Computed values

Crystal, Symmetry, Case, Method, Remark, Result
orthorhombic perovskite PbZrO3, "Pbam, No. 55", "Li at an interstitial site (Li(i)), each chemical potential set to the energy per atom of the pure element", DFT-HSE06, a lower state may be missing; not checked against measurements, "midgap formation energy -1.46 eV; q minimizing the formation energy E_f(q) at EF = Eg/2 above the VBM 1 e; formation energy (charge +1, Fermi level at VBM) -3.42 eV"
MgZn7Se8, "F-43m, No. 216", "Mg-site Na (Na(Mg)), ordered compound, μi set to the pure elements", r²SCAN with HSE06 band edges, not checked against measurements, midgap formation energy 1.61 eV; q minimizing the formation energy E_f(q) at EF = Eg/2 above the VBM -1 e
cubic La2O3, Ia-3, "Zr on La's site, on the 8a site with 6 O neighbours at a mean 2.45 Å, with the pure elements as reservoirs", rev-vdW-DF2 with HSE06 band edges, a lower state may be missing; not checked against measurements, midgap formation energy -0.43 eV; q minimizing the formation energy E_f(q) at EF = Eg/2 above the VBM 1 e
Mg3CdTe4, "P-43m, No. 215", "Cd-site Pd (Pd(Cd)), ordered compound, μi set to the pure elements", r²SCAN+rVV10 with HSE06 band edges, not checked against measurements, midgap formation energy 2.18 eV; q minimizing the formation energy E_f(q) at EF = Eg/2 above the VBM 0.00 e
GaAl3P4, "P-43m, No. 215", "Al-site Au (Au(Al)), ordered compound, μi set to the pure elements", r²SCAN with HSE06 band edges, not checked against measurements, midgap formation energy 3.07 eV; q minimizing the formation energy E_f(q) at EF = Eg/2 above the VBM -1 e
zinc-blende GaSb, F-43m, "Ba on Ga's site, with the pure elements as reservoirs", rev-vdW-DF2 with HSE06 band edges, an unsure finite-size correction; not converged with the cell's size; not checked against measurements, midgap formation energy 0.63 eV; q minimizing the formation energy E_f(q) at EF = Eg/2 above the VBM -1 e